Calculated properties

1. surface reaction Al(CH3)2(ads) + RhCl(CO)2(ads) → Al(CH3)2Cl(ads) + Rh(CO)2(ads) on Rh(211): rev-vdW-DF2 (remark: further bonds break past the saddle) Rh-Cl distance in the transition state (breaking bond) 3.11 Å, Al-Cl distance in the transition state (forming bond) 3.13 Å, magnitude of the transition state's imaginary frequency (rigid slab) 63 cm-1, net Bader charge on the adsorbate in the transition state 0.37 e, zero-point correction to the forward barrier 0.00 eV